{"formula": "orthorhombic dimanganese arsenide", "sg": "#62", "xc": "r²SCAN", "plasma frequency [eV]": 1.70, "rms Fermi velocity [×10⁵ m/s]": 2.44, "resistivity times mean free path [×10⁻¹⁶ Ω m²]": 44.7, "lowest plasma frequency [eV]": 1.43, "highest plasma frequency [eV]": 2.01, "resistivity times mean free path along best axis [×10⁻¹⁶ Ω m²]": 32.7}
{"formula": "Cs3DyF6", "sg": "C2/m", "xc": "r²SCAN", "electron mass (at 5° from the normal to the bc plane) [m_e]": 0.46, "electron mass (along b) [m_e]": 0.49, "electron mass (at 5° from c) [m_e]": 0.57}
{"formula": "hexagonal SnAuAg6", "sg": "#187", "xc": "r²SCAN", "states at Fermi level with spin-orbit coupling [per eV per atom]": 0.26}
{"formula": "orthorhombic Al3Ir2Ti", "sg": "#26", "xc": "r²SCAN", "states at the Fermi level per eV per atom of its element (Ti 3d)": 0.40, "states at the Fermi level per eV per atom of its element (Ir 5d)": 0.14, "states at the Fermi level per eV per atom of its element (Al 3p)": 0.13}
{"formula": "trigonal SnGa2Au2La", "sg": "#164", "xc": "r²SCAN", "formation energy [eV per atom]": -0.5}
{"formula": "monoclinic InTl3Rb2Br6", "sg": "#12", "xc": "r2SCAN+rVV10", "electrons per atom (filled shells, Rb 4p)": 6.0, "band centre from the valence band top (filled shells, Rb 4p) [eV]": -10.32, "electrons per atom (filled shells, Tl 6s)": 2.0, "band centre from the valence band top (filled shells, Tl 6s) [eV]": -4.14, "electrons per atom (filled shells, Tl 6p)": 0.8, "electrons per atom (filled shells, In 5s)": 1.9}
{"formula": "rhombohedral SnPbLi2Cl6", "sg": "#146", "xc": "r2SCAN+rVV10", "mean electron effective mass [electron masses]": 1.30}
{"formula": "TiTa2VC4", "sg": "P2/m", "xc": "r²SCAN", "remark": "metallic, and in good metals electrons carry most of the heat", "electronic thermal conductivity by Wiedemann Franz at 300 K (PBEsol) [W/(m K)]": 27, "bulk over shear modulus": 1.28, "longitudinal sound speed [km/s]": 7.57, "transverse sound speed [km/s]": 4.68, "mean sound speed [km/s]": 5.16, "Debye temperature [K]": 704, "minimum lattice thermal conductivity [W/(m K)]": 2.0}
{"formula": "tetragonal Al2CaSe4", "sg": "#97", "xc": "r2SCAN+rVV10 shifted to the HSE06 gap", "refractive index at long wavelengths": 2.37, "electronic permittivity": 5.62, "refractive index at 589 nm": 2.49, "birefringence at long wavelengths": 0.108, "birefringence at 589 nm": 0.127, "Abbe number": 16}
{"formula": "orthorhombic oxalic acid", "sg": "#61", "xc": "r2SCAN+rVV10", "mean Bader basin volume (C) [Å³]": 4.2, "mean Bader basin volume (H) [Å³]": 1.4, "mean Bader basin volume (O) [Å³]": 15.2}
{"formula": "hexagonal NiYSi", "sg": "#187", "xc": "r²SCAN", "resistivity times mean free path along worst axis [×10⁻¹⁶ Ω m²]": 14.3}
{"formula": "orthorhombic Pb2OSe", "sg": "#62", "xc": "r²SCAN", "electrons per atom (filled shells, Pb 6s)": 1.8, "band centre from the valence band top (filled shells, Pb 6s) [eV]": -6.77, "electrons per atom (filled shells, Pb 6p)": 1.2, "band centre from the valence band top (filled shells, Pb 6p) [eV]": -2.51, "electrons per atom (filled shells, O 2p)": 4.9, "band centre from the valence band top (filled shells, O 2p) [eV]": -2.31}
{"formula": "tetragonal NiFe3", "sg": "#139", "xc": "r²SCAN", "states at the Fermi level [per eV per atom]": 0.51}
{"formula": "Cs2Rb2IrO4", "sg": "C2/m", "xc": "HSE", "calculated least direct gap [eV]": 2.21}
{"formula": "monoclinic Al10Si2O19", "sg": "#6", "xc": "r²SCAN", "mean Bader basin volume (Al) [Å³]": 3.4, "mean Bader basin volume (Si) [Å³]": 2.9, "mean Bader basin volume (O) [Å³]": 15.5}
{"formula": "monoclinic Ga10Pb3GeO20", "sg": "#12", "xc": "r²SCAN", "mean electron effective mass [electron masses]": 0.79}